Calculated properties

Compound	Space group	System	Method	Result
TiTaCu	No. 129	-	r2SCAN+SOC	electronic density of states near the Fermi level (within about 0.4 eV) 0.894 states/eV per atom
V2Cu2AlIn	No. 129	SL with (m, n) = (2, 2)	optB88-vdW	electronic density of states near the Fermi level (within about 0.4 eV) 0.575 states/eV per atom
FeIr2Co	No. 123	-	r2SCAN+rVV10	electronic density of states near the Fermi level (within about 0.4 eV) 1.103 states/eV per atom; spin polarization near EF 5.66 %; largest atomic spin magnetic moment 3.129 Bohr magnetons
NbWFe2Co8	No. 115	SL with (m, n) = (1, 1)	r2SCAN meta-GGA	electronic density of states near the Fermi level (within about 0.4 eV) 1.053 states/eV per atom; spin polarization near EF -52.21 %; largest atomic spin magnetic moment 2.827 Bohr magnetons
Ta3Nb3Pt2	No. 155	SL with (m, n) = (1, 1)	TASK	electronic density of states near the Fermi level (within about 0.4 eV) 0.904 states/eV per atom
LaRuAl3	No. 221	-	HSE06 hybrid DFT	electronic density of states near the Fermi level (within about 0.4 eV) 0.211 states/eV per atom
Rh2AlIn	No. 166	SL with (m, n) = (2, 2)	r2SCAN meta-GGA	electronic density of states near the Fermi level (within about 0.4 eV) 0.438 states/eV per atom
TiTaRe4	No. 216	-	r2SCAN meta-GGA	electronic density of states near the Fermi level (within about 0.4 eV) 1.061 states/eV per atom